Calculated properties

With r²SCAN+rVV10, we obtain for Rb₂Pb₂Se₂S (C2/m, monoclinic) a distance to the next valence band of 0.66 eV.
Calculations on Na₂CdTiO₄ (I-4, tetragonal) with r2SCAN yield a distance to the next valence band of 0.01 eV.